With DFT-PBEsol, we obtain for Zn diffusion along the (20-21)[1-210] symmetric tilt grain boundary in hcp Ru (remark: the same calculation in r2SCAN missed its lab check) a segregation energy relative to the most stable site in bulk Ru (negative = favourable) of -0.74 eV.

Calculations on an O atom (bonded to 2 In and 2 Zn; 2.81 Å from the defect) at an O vacancy holding one H (charge -1; as H on metal; the missing O was bonded to 2 In and 2 Zn; nearest metals Zn at 2.1 Å, Zn at 2.2 Å, In at 2.5 Å, In at 2.5 Å and In at 3.2 Å) in amorphous InZnO_x (In/Zn = 2/1) with LAK on r2SCAN geometries (remark: such values missed their lab check; a learned potential made the glass; the structure isn't a minimum in HSE06; it may ionize in a larger cell; metals trap two of the electrons, and in HSE06 such forms are almost never as stable as charge +1; includes a lasting rearrangement of the glass) yield a ¹⁷O quadrupolar coupling constant C_Q of 1.42 MHz.

Calculations on the elementary step CH3CH(CH3)OH* → CH3C(CH3)OH* + H* on PF3-covered Ir(111) with 2.9 preadsorbed PF3 per nm² (surface cell area 1.03 nm²) with rev-vdW-DF2 (remark: this method missed its lab check on clean surfaces' barriers) yield a forward activation barrier from the adsorbed reactant of 0.74 eV and a coverage-induced shift of the transition-state energy from its clean-surface value, both relative to the gas phase of -0.13 eV.

With HISS, we obtain for an O vacancy with 2 La in place of 2 Hf beside it near the interface of orthorhombic HfO2(100) on amorphous SiO2 (0.3 Å into the orthorhombic HfO2 from interface 1) (remark: one site in one model; a metastable level in HSE06; the same calculation in HSE06 missed its lab check) a thermodynamic transition level (+1/0) with respect to the valence band maximum of orthorhombic HfO2 of 1.76 eV, a thermodynamic transition level (0/-1) with respect to the valence band maximum of orthorhombic HfO2 of 5.66 eV and a thermodynamic transition level (-1/-2) with respect to the valence band maximum of orthorhombic HfO2 of 5.54 eV.

With rev-vdW-DF2, we obtain for AlH2Cp adsorbed on Al-terminated D023-ZrAl3(110) (remark: this method missed its lab check) a formation energy (against AlH2Cp(g)) of -2.47 eV and an energy of formation from Al(s), CH4(g) and H2(g) of 4.11 eV.

Calculations on an O atom (bonded to 4 In; 2.83 Å from the defect) at an O vacancy (charge 0; the missing O was bonded to 2 In and 2 Ga; nearest metals Ga at 1.5 Å, Ga at 1.7 Å, In at 2.5 Å, In at 2.7 Å and In at 3.6 Å) in amorphous InGaO_x (In/Ga = 3/1) with DFT (r2SCAN) (remark: such values missed their lab check; a learned potential made the glass) yield a ¹⁷O quadrupolar coupling constant C_Q of 1.56 MHz and a quadrupolar asymmetry of 0.21.

With r2SCAN on r2SCAN+rVV10 geometries, we obtain for a surface O atom (bonded to H, and to Si of the adsorbate; donating an H bond to O; 0.3 Å above the adsorbate-free surface's top heavy atom) beside reacted SiHCl3 (split into Cl3HOSi (with OH from the slab, with no bond to the surface) and H (on Si)) on Si0.5Ge0.5(100), with OH on each dimer's Si and H on its Ge, on alternate sides of the row (coverage 0.82 per nm²) (remark: one random arrangement of the alloy; other products may be lower) an atoms-in-molecules (AIM) charge on O in the ground state of -1.52 e and an O Bader charge (core-hole state, incl. hole charge) of -0.92 e.

With hybrid DFT (HSE06), we obtain for an O vacancy near the a-Al2O3/c-In2O3(001) (bixbyite) interface (interface 2, depth 3.1 Å into a-Al2O3, 3 aluminum neighbors) (remark: one site in one model; one charge is only metastable; not converged with the cell's size; a lower structure may be missing; this method missed its lab check) a thermodynamic charge transition level ε(+2/+1) above the valence-band maximum of bixbyite In2O3 of 4.73 eV, a transition level below conduction band of bixbyite In2O3 (+2/+1) of -2.13 eV, a Fermi level above the amorphous Al2O3 VBM at which charge states +2 and +1 have equal formation energy of 4.39 eV, a CTL (+2/+1) depth below the a-Al2O3 CBM of 1.05 eV, a thermodynamic charge transition level ε(+2/0) above the valence-band maximum of bixbyite In2O3 of 4.03 eV and a transition level below conduction band of bixbyite In2O3 (+2/0) of -1.43 eV.

With r2SCAN ΔSCF on r2SCAN+rVV10 geometries, we obtain for an O atom (in Cl2OV; bonded to V; accepting an H bond from O) of the adsorbed product of the step O-H* + VOCl3 → O-VOCl2* + HCl on hydroxylated α-Al2O3(0001) surface with 15.3 bridging OH groups per nm² (surface concentration Γ = 0.73 nm⁻²) (remark: its lab check passed, but had no case like this; the product may have lower forms; less sure, as electrons probably drifted into a level that the hole pulls down) an O 1s BE (vs. E_vac of the adsorbate-free surface, one-point calibration to experiment) of 534.95 eV, an O 1s chemical shift referenced to the substrate's own O 1s line of 0.71 eV and a final-state contribution to the O 1s core-level shift relative to the substrate peak of -1.15 eV.

Calculations on an ordered monolayer of the thiol C11H24OS (R-SH → RS* + H*, R = 11-hydroxyundecyl, H* on a surface anion) on clean wurtzite ZnO(10-10) slab (3.98 molecules/nm², 2 per cell) with rev-vdW-DF2 (remark: not checked against measurements) yield a reaction energy per molecule relative to the uncoated surface and gas-phase molecules (negative = favorable) of -2.76 eV and a grafting energy per unit area from the vapour onto the ungrafted surface (negative = favourable) of -11.0 eV/nm².

With DD-r2SCAN, we obtain for a fluorine interstitial defect complexed with an aluminum-on-silicon substitution (F(i)–Al(Si)) in quartz (SiO2) (space group P3_221) (ground-state configuration in each charge state) (remark: the supercell may bias an open shell's anisotropy; not checked against measurements) a minimum principal component of the elastic dipole tensor, charge state -1, Fermi level at the valence band maximum (positive for expansion) of 4.3 eV, an intermediate principal component of the defect elastic dipole in charge state -1, Fermi energy at the valence-band maximum, positive for a defect that expands the host of 7.9 eV and a highest elastic dipole principal value for the defect with charge -1, Fermi level at the top of the valence band (expansion positive) of 11.5 eV.

With DFT-PBEsol, we obtain for the Σ11 (113)[1-10] symmetric tilt grain boundary in fluorite NiSi2 (normal tensile loading at 0 K, zero lateral strain, bicrystal of 42 sites, 3.8 Å minimum width, 12 Å GB spacing, cutoff 450 eV) (remark: not checked against measurements) a last normal stress before it first gives way of 19.2 GPa.

With PBEsol ΔSCF on r2SCAN+rVV10 geometries, we obtain for an N atom (bonded to 2 H, and to Ti of the surface) of intact adsorbed NH2 on fully NH-covered TiN(111), with NH on the N sites that continue the bulk lattice (surface concentration Γ = 1.08 nm⁻²) (remark: its lab check passed, but had no case like this; an idealized termination; at best metastable, as a reacted form is lower; a bond of the surface opens; the hole is probably overscreened in this small cell) a N 1s BE (vs. EF, one-point calibration to experiment) of 398.76 eV and a N 1s chemical shift referenced to the substrate's own N 1s line of 1.33 eV.

With PBEsol on rescaled r2SCAN geometries, we obtain for a free-standing (112) slab, 1.13 nm thick, of NbAs (space group I4_1md) (asymmetric slab of 10 atomic layers, ordered Cl adlayer (3.2 atoms/nm²) on the Nb-terminated top surface) (remark: functionals differ widely on its moments) a N(EF) per atom of the conductor of 0.620 states/(eV atom).

Calculations on an In atom (bonded to 4 O at 2.02 to 2.08 Å) in amorphous InGaO_x (In/Ga = 1/5) (quenched structure 8, no defects) with r2SCAN with semicore states (remark: such values missed their lab check, which had only other elements; a learned potential made the glass) yield a ¹¹⁵In NQCC (C_Q) of 252 MHz.

With r2SCAN-D4//ωB97X-D3(BJ), we obtain for the gas-phase addition MoO2Br2 + SiCl(CH3)3 → MoO(Si(CH3)3(O))Br2Cl (remark: not checked against measurements) a singlet TS enthalpy relative to isolated reactants (T = 298 K) of 81.3 kJ mol⁻¹.

With DFT (r2SCAN), we obtain for a phosphorus-on-silicon substitution complexed with a lanthanum-on-zirconium substitution (P(Si)–La(Zr)) in zircon (ZrSiO4) (ground-state configuration in each charge state) (remark: not checked against measurements) a relaxation volume (charge state -2, electron reservoir at the VBM) of 22.8 Å3, a relaxation volume (charge state -2, electron reservoir at the CBM) of 14.0 Å3, a dΔE_f/dε for (001) in-plane biaxial strain (positive in tension), q = -2, εF = 0 at the VBM of -327 meV/%, a rate of change of the formation energy with uniaxial-stress tensile strain along [100], q = -2, Fermi energy at the valence band edge, lowest value over orientations of -156 meV/% and an upper limit over orientations of the formation energy vs. tensile strain slope, uniaxial stress along [100], charge -2, Fermi energy at the valence band edge of -156 meV/%.

Calculations on bulk AlP (F-43m) in which 1.56% of the aluminum sites are occupied by silicon (impurity density 3.8×10²⁰ cm⁻³) (non-SOC calculation, ordered array of neutral impurities, host at its undoped r2SCAN lattice constants) with HSE06 on r2SCAN geometries (remark: not checked against measurements) yield a doped-to-undoped band velocity ratio at the Fermi surface, corrected for supercell band folding of 0.98, a Bloch spectral weight of the unfolded band at the Fermi level EF of 96 %, a relative Si weight in the band's Fermi-surface states of 3.4 % and a replaced-atom character of the undoped band at the Fermi surface of 0.8 %.

With DFT (r2SCAN), we obtain for Mg on Hf's site next to interstitial Cu in monoclinic HfO2 (space group P21/c) (charge +1, atom: O with 1 Cu at 1.82 Å, 2 Hf at 2.16 to 2.23 Å and 1 Mg at 2.24 Å, 1.8 Å from the defect) a QTAIM atomic charge of O in the ground state of -1.16 e and a change in O Bader charge relative to the perfect crystal of 0.14 e.

With LAK on r2SCAN geometries, we obtain for an O atom (bonded to 2 Ga and 1 Zn at 1.87 to 2.02 Å) in amorphous In-Ga-Zn oxide (In:Ga:Zn = 1:1:4) (defect-free, quenched sample 6) (remark: such values missed their lab check; a learned potential made the glass) a ¹⁷O quadrupolar coupling constant C_Q of 4.29 MHz.

With HSE06 on r2SCAN geometries, we obtain for a Ga atom (bonded to 5 O; 3.61 Å from the defect) at interstitial H (charge -1; as a hydroxyl; nearest metals Ga at 2.5 Å, Zn at 2.5 Å, Ga at 2.6 Å, Ga at 2.7 Å and Ga at 2.9 Å) in amorphous GaZnO_x (Ga/Zn = 5/1) (remark: such values missed their lab check; a learned potential made the glass; metals trap two of the electrons) a nuclear quadrupole coupling constant C_Q of ⁷¹Ga of 18.2 MHz.

Calculations on an O vacancy with added F near the interface of amorphous HfO2 on amorphous Al2O3 (1.9 Å into the amorphous HfO2 from interface 1) with hybrid DFT (HSE06) (remark: one site in one model; the defect moves or rebonds away from this site; a lower structure may be missing; a nearby site is lower; a lower state of another sort isn't counted; not checked against measurements) yield a ΔE_pass relative to F2 molecules, EF at mid-gap of a-HfO2 (negative = exothermic) of -3.46 eV and a defect passivation energy using HF precursor, 1/2 H2 released, mid-gap Fermi level of amorphous HfO2 (negative = energy released) of -0.56 eV.

Calculations on interstitial zirconium (Zr(i)) in monoclinic ZrO2 (space group P2_1/c) (N↑ − N↓ equivalent to 0 μB at q = 0 and 1 μB at q = -1, higher-lying local minimum at q = 0) with HISS (remark: a lower electronic state was found; such values missed their lab check) yield a vertical electron photoionization energy of the defect in charge state -1 of 1.34 eV.

Calculations on a phosphorus-on-selenium substitution (P(Se)) in antimonselite (Sb2Se3) (Wyckoff 4c, CN = 3 (Sb), d_avg = 2.87 Å) with r2SCAN+rVV10 with HSE06 band edges (remark: this method missed its lab check) yield an E(−1/+1) - E_VBM of 0.58 eV and an E_CBM - E(−1/+1) of 0.83 eV.

With LAK on r2SCAN geometries, we obtain for an O atom (bonded to 2 In and 2 Zn; 2.51 Å from the defect) at an O vacancy holding one H (charge +1; as H on metal; the missing O was bonded to 2 Ga and 1 Zn; nearest metals Ga at 1.7 Å, Ga at 1.7 Å, Zn at 2.6 Å, Ga at 3.5 Å and Zn at 3.5 Å) in amorphous In-Ga-Zn oxide (In:Ga:Zn = 2:3:1) (remark: such values missed their lab check; a learned potential made the glass; includes a lasting rearrangement of the glass) a ¹⁷O quadrupolar coupling constant C_Q of 2.15 MHz.

Calculations on an O atom (bonded to 2 In and 2 Zn; 3.39 Å from the defect) at an O vacancy with one H 3.1 Å away (charge -1; as H on metal; the missing O was bonded to 1 Ga and 2 Zn; the metals nearest to the vacant site are Zn at 1.6 Å, Ga at 1.6 Å, Zn at 2.2 Å, Zn at 2.6 Å and In at 3.3 Å) in amorphous In-Ga-Zn oxide (In:Ga:Zn = 2:1:1) with DFT (r2SCAN) (remark: not checked against measurements; a learned potential made the glass; the structure isn't a minimum in HSE06; it may ionize in a larger cell; metals trap two of the electrons, and in HSE06 such forms are almost never as stable as charge +1; without the cell's charged background, about 0.2 eV higher per unit of positive charge; with the core hole its sign may differ) yield an initial-state O 1s core-level shift (CLS) from the mean O binding energy in the defect-free film of 0.22 eV and a change in the atom's initial-state O 1s binding energy on introducing the defect of 0.20 eV.

With rev-vdW-DF2, we obtain for SiI2CH3(ads) → CH3(ads) + SiI2(ads) on Mo/Si-terminated t-MoSi2(110) a stretched C-Si bond length in the TS geometry (bond breaking) of 2.27 Å, an imaginary frequency of the transition state (magnitude, rigid slab) of 309 1/cm, a q_ads(TS), net Bader charge of -0.59 e and a ZPVE correction to the forward barrier height of -0.05 eV.

With DFT-PBEsol, we obtain for IrAl3 (space group P6_3/mmc) (Na3As-type, uniaxial tension along [10-10], other stress components relaxed) (remark: the same calculation in r2SCAN missed its lab check; the crystal gives way abruptly) an ideal tensile strength (first maximum of the true stress) of 9.24 GPa.

Calculations on a sulfur-on-nitrogen substitution complexed with a lithium-on-aluminum substitution (S(N)–Li(Al)) in wurtzite AlN (charge 0, spin 1/2, about Cs symmetry, nucleus: S with 1 Li at 2.17 Å and 3 Al at 2.19 to 2.26 Å, part of the defect, 3.12 Å from the atom with the most spin) with hybrid DFT (HSE06) yield a CQ(³³S) of 6.18 MHz, a η_EFG of 0.54, a local spin population from Voronoi analysis of 0.040 electrons, a spin-up minus spin-down s occupation in the atom's PAW sphere of 0.003 electrons, a p-projected spin magnetization within the atom's PAW sphere of 0.028 electrons and a d-orbital spin population in the atom's PAW sphere of 0.001 electrons.

Calculations on HF2⁻ attack on cluster-modeled low-k organosilicate (Si(CH3)(OH)2-OSiH3) in water with Si-O bond rupture (+1 explicit H2O, [etchant] = 1 M, associative route) with ωB97M-V/SMD//B3LYP-D4 (remark: this method missed its lab check; with so few waters the barrier may be far off) yield a ΔG‡ at 25 °C (maximum rise in G from the reactants or any prior minimum) of 52.6 kJ mol⁻¹, a log10 of the reaction rate per bond in 1/s from the Eyring equation at 25 °C with 1 M etchant of 3.6 and a log10 k_Eyring (second order, per bond, k in L mol⁻¹ s⁻¹, dilute limit, 25 °C) of 3.6.

With hybrid DFT (HSE06), we obtain for a nickel-on-silicon substitution (Ni(Si)) in 3C-SiC (space group F-43m) (3C polytype, charge +1, spin 1/2, about C3v symmetry, nucleus: Ni with 4 C at 1.92 to 1.93 Å, part of the defect and with the most spin) (remark: transition-metal guests' couplings missed their lab check; the orbital term is left out, and may be large) a ⁶¹Ni anisotropic hyperfine interaction constant b (A∥ = a + 2b) of -42.3 MHz.

With PBEsol on HSE06 geometries, we obtain for an O vacancy (charge +2; 0.4 Å into the amorphous Al2O3 from the interface; nearest its centre are O at 1.8 Å, Zn at 1.9 Å and Al at 2.4 Å) in a stack of a-Al2O3 on a-In3GaZn2O8 (remark: atoms' shifts narrowly missed their lab check; one small model of the interface; includes a wider rearrangement of the stack) a defect-induced initial-state O 1s binding-energy shift for one atom 2.7 Å from the defect center (higher-valued of 2 site types at that distance) of 0.65 eV, a defect-induced initial-state O 1s core-level shift for one atom 2.8 Å from the defect center of 0.48 eV, a defect-induced initial-state O 1s core-level shift for one atom 2.9 Å from the defect center of 0.41 eV, a defect-induced initial-state Al 2p core-level shift for one atom 3.0 Å from the defect center of 0.56 eV, a defect-induced initial-state Al 2p core-level shift for one atom 3.2 Å from the defect center of 0.46 eV and a defect-induced chemical shift of the oxygen 1s binding energy (initial state, one atom, lower-valued of 2 environments at 3.2 Å from the defect centre) of 0.30 eV.